Formula & Symmetry & Functional & Lattice constant a [Å] & Density [g/cm³] & Mean distance to the nearest neighbour [Å] & Shortest distance between two atoms [Å] & experiment \\
\hline
Cu2O & Pn-3m & PBEsol & 4.226 & 6.298 & 1.830 & 1.830 & a = 4.267 Å (cuprite), density = 6 g/cm³ (293 to 298 K) \\